O vacancy near the interface of monoclinic-phase ZrO2(001) on an amorphous SiO2 layer, at a depth of 1.9 Å in amorphous SiO2 from interface 2, 2-fold coordinated by Si / HSE (remark: one site in one model; shallow levels aren't counted) / favored charge state at EF = EV of monoclinic ZrO2 2 e / lowest-formation-energy charge state for EF at the conduction band edge of m-ZrO2 0.00 e